Computed values

At the PBEsol level, cubic H₆LiNa₂Rh in Fm3̄m shows an effective mass of electrons of 0.68 m_e.

At the HSE06 level, a (100)-oriented monoclinic CdC₄N₂H₄Cl₂ surface in C2/m (11.5 Å film) shows a calculated smallest direct gap of 4.018 eV.

According to PBEsol, hexagonal As₂C₆PSe₃Zr₁₂ in P6̄2m has a D(E) averaged from about 0.4 eV below to about 0.4 eV above E_F of 0.393 states/eV per atom and an alloy formation enthalpy from the P6̄m2 parent compounds Zr₄C₂PSe and Zr₄C₂AsSe of 2.956 meV atom⁻¹.

According to HSE06, the (11-20) surface of KRhSe2 in P-3m1 (9.6 Å film) has a surface energy γ of 0.67 J/m2.

According to HISS, an Au_Mg center in orthorhombic LaMgNO in Pmc2₁ (1 in 8) has a calculated width of the largest electronic gap close to E_F of 1.919 eV, a calculated energy gap between occupied and unoccupied states of 0.000 eV, a total spin magnetic moment of the cell of 1 μ_B and a maximum atom-resolved spin moment of 0.260 μ_B.

According to MACE-MPA-0 (machine-learned potential), a Se_N center (site 5 of 7) in rhombohedral Al₄Ga₂InN₇ in R3m (1 in 21) has an energy of substitution of 2.83 eV.

At the HSE06 level, orthorhombic AgPd₄ in Immm shows a D(E) averaged from about 0.2 eV below to about 0.2 eV above E_F of 1.017 states/eV per atom.

At the PBEsol level, cubic AlMn₄Ti in F4̄3m shows a D(E) averaged from about 0.4 eV below to about 0.4 eV above E_F of 1.234 states/eV per atom.

According to HSE06, a (112̄0)-oriented rhombohedral Pb₂SeTe surface in R3m (8.7 Å film) has a surface energy γ of 0.25 J/m2.

According to PBEsol, cubic NbO₆Sr₂Ta in Fm3̄m (remark: doubtful: two programs disagree under PBEsol) has an optical reflectivity at a wavelength of 589 nm of 5.458 %, an index of refraction n for 589 nm light of 0.808, an imaginary part of the refractive index at 589 nm of 0.387 and an imaginary part of the refractive index at 193 nm of 1.564.

At the optPBE-vdW level, a (110) film of Y5RuCu4 (about 7 Å thick, with Ag for the outermost Cu) shows a D(E) averaged from about 0.2 eV below to about 0.2 eV above E_F of 0.894 states/eV per atom.

According to HSEsol, an As_Sb center (site 2 of 3) in monoclinic Sb₅SeY₆ in C2/m (1 in 15) has a D(E) averaged from about 0.4 eV below to about 0.4 eV above E_F of 0.184 states/eV per atom.

At the optB86b-vdW level, a V_La⁰ center (site 1 of 2) in tetragonal AsLa₂O₂PPd₂ in P4mm (32-atom cell) shows a D(E) averaged from about 0.4 eV below to about 0.4 eV above E_F of 0.342 states/eV per atom.

At the HSE06 level, tetragonal HfP₂Ti₃ in I4mm shows a D(E) averaged from about 0.2 eV below to about 0.2 eV above E_F of 0.404 states/eV per atom.

At the r2SCAN level, a Ni_Al⁰ center (next to 6 Al, 2 Cu, 2 Ni and 4 Pt) in orthorhombic Al₆CuNi₃Pt₂ in Amm2 (24-atom cell, from the pure elements) shows an E_f of 0.92 eV.

At the r2SCAN+rVV10 level, a v_V⁰ center in monoclinic PdS₂Se₄V₂ in C2/m (27-atom cell) shows a D(E) averaged from about 0.4 eV below to about 0.4 eV above E_F of 0.251 states/eV per atom.